According to PBEsol+D3(BJ), the (100) Rb₂AsOF₅ surface (I4mm) (5.9 Å thin film) has a calculated smallest direct gap of 3.869 eV.